DFT results

## perovskite VNaF₃
r2SCAN+rVV10 results
theoretical band gap: 2.0 eV

## zinc hydroxyfluoride (Zn(OH)F) [#186]
r2SCAN+rVV10 results
theoretical band gap: 3.5 eV
measured: Zn(OH)F (Pna21): optical gap = 3.6 eV (298 K, direct transition assumed in Tauc analysis, UV-Vis Tauc plot)

## Be₂CaN₂ [#140]
HSE06 results
theoretical band gap: 3.7 eV

## Pd₃K₂Se₄ [#69]
HSE06 results
theoretical band gap: 1.5 eV

## alpha-vanadium pentoxide [#59]
an optimally tuned hybrid results
theoretical band gap: 3.5 eV
measured: band gap = 2.2 eV (indirect)

## VBaKS₄ [#82]
PBE results
theoretical band gap: 1.3 eV

## MoSi2N4 [P63/mmc], no spin
r2SCAN results
theoretical band gap: 1.8 eV
measured: MoSi2N4 (P-6m2): band gap = 1.94 eV (film, 2D layer grown by CVD)

## Si₂H₃ClF₄ [#160]
r2SCAN+D4 results
theoretical band gap: 6.2 eV

## RbBiCo2O6 [C2/m]
r2SCAN+rVV10 results
theoretical band gap: 1.6 eV

## CdNa₂Se₂ [#62]
DD-r2SCANH with spin-orbit coupling results
theoretical band gap: 2.7 eV

## ZnNaCsO₂ [#15]
HSE06 results
theoretical band gap: 3.8 eV

## cubic barium titanate
HSE06 results
theoretical band gap: 3.3 eV
measured: band gap = 3.41 eV (thermal gap from high-temperature equilibrium conductivity (above 600 C), conductivity minimum vs PO2)